{"compound": "Ba3Bi2O6", "space_group": "I4/mmm, no. 139", "method": "DFT-PBEsol", "formation energy per atom [eV/atom]": -2.03}
{"compound": "ZrTi2W3N6", "space_group": "P3m1", "method": "PET-OMAD-S (machine-learned potential)", "formation energy per atom [eV/atom]": -1.02}
{"compound": "Cs2PbSnBr6", "space_group": "P4/mmm, no. 123", "method": "DFT-PBE", "formation energy per atom [eV/atom]": -1.35}
{"compound": "In2Ga3As5", "space_group": "R3m, no. 160", "method": "DFT-r2SCAN", "formation energy per atom [eV/atom]": -0.40}
{"compound": "In2GaP3", "space_group": "Cm, no. 8", "method": "DFT-PBEsol", "formation energy per atom [eV/atom]": -0.25}
{"compound": "sodium bismuth sulfide", "space_group": "R-3m, no. 166", "method": "MACE-MPA-0 (machine-learned potential)", "formation energy per atom [eV/atom]": -0.77}
{"compound": "CaBaZr2O6", "space_group": "P4/mmm", "method": "DFT-PBE", "formation energy per atom [eV/atom]": -3.22}
{"compound": "SnPbGe2", "space_group": "Cm, no. 8", "method": "DFT-r2SCAN", "formation energy per atom [eV/atom]": 0.16}
{"compound": "Co2PdSi6", "space_group": "P-3m1, no. 164", "method": "PET-OMat-S (machine-learned potential)", "formation energy per atom [eV/atom]": -0.38}
{"compound": "InY2AlN4", "space_group": "P-4m2", "method": "DFT (LDA)", "formation energy per atom [eV/atom]": -1.29}
{"compound": "NbWO4", "space_group": "I-4m2, no. 119", "method": "DFT-r2SCAN", "remark": "doubtful: it includes the strain energy of another functional's geometry", "formation energy per atom [eV/atom]": -2.34}
{"compound": "LaBi2", "space_group": "Cmce, no. 64", "method": "MACE-MPA-0 (machine-learned potential)", "formation energy per atom [eV/atom]": -0.74}